Computed values

Formula; Symmetry; Case; Method; Remark; Result
ScBaGeF; P4/nmm; in the unit cell of BaAlGeF; DFT (r2SCAN); -; softest optical mode frequency at q = 0 (negative if unstable) 79.45 cm-1
SrZnO₂ (strontium zincate); R3̄m; (101̄0)-plane biaxial strain: -1%; DFT (r2SCAN); -; "softest optical mode frequency at q = 0 (negative if unstable) 118.5 cm-1; mean electronic dielectric constant ε∞ 3.197; long-wavelength refractive index n∞ averaged over polarisation directions 1.788"
ordered GeS₀.₂₅Se₀.₅Te₀.₂₅; Cmmm; -; DFT (r2SCAN); -; softest optical mode frequency at q = 0 (negative if unstable) -132.3 cm-1
CaLaCoCu; Amm2; on the lattice of CaLaIrCu; MACE-MPA-0 (machine-learned potential); -; softest optical mode frequency at q = 0 (negative if unstable) 41.31 cm-1
Ba2LaNbO6; I4/m; +0.8% uniaxial strain along [100]; PET-OMAD-S (machine-learned potential); -; softest optical mode frequency at q = 0 (negative if unstable) -76.26 cm-1
ordered In₀.₂₅Ga₀.₅Al₀.₂₅Sb; I4̄; -; DFT (LDA); -; softest optical mode frequency at q = 0 (negative if unstable) 50.26 cm-1
MgNaRbO₂; C2/c; (001)-plane biaxial strain: +1.5%; DFT-PBEsol; -; "softest optical mode frequency at q = 0 (negative if unstable) 48.32 cm-1; mean electronic dielectric constant ε∞ 3.099; long-wavelength refractive index n∞ averaged over polarisation directions 1.760"
Al₃Cu₂; P3̄m1; in the unit cell of Ru₂Al₃; DFT (r2SCAN); -; softest optical mode frequency at q = 0 (negative if unstable) 109.0 cm-1
AlZn₂Ba₂; Immm; in the unit cell of Sr₂Zn₂Al; DFT (r2SCAN); -; softest optical mode frequency at q = 0 (negative if unstable) 62.32 cm-1
SrAg2Zn2; I4/mmm; -; PET-MAD-S 1.6 (machine-learned potential); -; softest optical mode frequency at q = 0 (negative if unstable) 54.40 cm-1
ordered Mg₀.₂₅Cd₀.₇₅S₀.₂₅Se₀.₇₅; R3m; (0001)-plane biaxial strain: +1%; hybrid DFT (HSE06); -; softest optical mode frequency at q = 0 (negative if unstable) 31.68 cm-1
CdLiRbS₂; P3m1; -; DFT-PBEsol; -; "softest optical mode frequency at q = 0 (negative if unstable) 64.89 cm-1; mean electronic dielectric constant ε∞ 4.674; long-wavelength refractive index n∞ averaged over polarisation directions 2.162"
YLa₂Mg; P4mm; (001)-plane biaxial strain: -1.6%; MACE-MPA-0 (machine-learned potential); -; softest optical mode frequency at q = 0 (negative if unstable) 62.36 cm-1
CoCr₃Nb₂; R3̄m; -; HSE03; -; softest optical mode frequency at q = 0 (negative if unstable) 155.5 cm-1
TlLiKSb; R3m; -; PET-OMat-S (machine-learned potential); -; softest optical mode frequency at q = 0 (negative if unstable) 68.57 cm-1
MnAlGe (manganese aluminum germanide); I4mm; -; HISS; -; softest optical mode frequency at q = 0 (negative if unstable) 220.5 cm-1
Ni₃S; Cmcm; (001)-plane biaxial strain: +1.5%; DFT (r2SCAN); -; softest optical mode frequency at q = 0 (negative if unstable) 89.72 cm-1
HfTiSn2C4; P3m1; -3% biaxial strain in the (11-20) plane; DFT-PBEsol; -; softest optical mode frequency at q = 0 (negative if unstable) 50.21 cm-1
AlKGe; P6̄m2; -; MACE-MPA-0 (machine-learned potential); -; softest optical mode frequency at q = 0 (negative if unstable) 81.72 cm-1
KLaTe2; R-3m; -; DFT-PBEsol; -; "softest optical mode frequency at q = 0 (negative if unstable) 87.71 cm-1; mean electronic dielectric constant ε∞ 6.449; long-wavelength refractive index n∞ averaged over polarisation directions 2.539; optical anisotropy Δn (ne − no) -0.426"
YFe2S3; P-3m1; -; PET-OMat-S (machine-learned potential); not the ground state; softest optical mode frequency at q = 0 (negative if unstable) -105.4 cm-1
MgKRbO₂; I4mm; -; MACE-MPA-0 (machine-learned potential); -; softest optical mode frequency at q = 0 (negative if unstable) -31.70 cm-1
PbCoNb; F4̄3m; in the unit cell of NbIrPb; DFT (LDA); -; softest optical mode frequency at q = 0 (negative if unstable) 138.9 cm-1
CdHgZn2S4; R3m; -4.5% uniaxial strain along [11-20], other dimensions held; Stillinger-Weber (force field); -; softest optical mode frequency at q = 0 (negative if unstable) 51.02 cm-1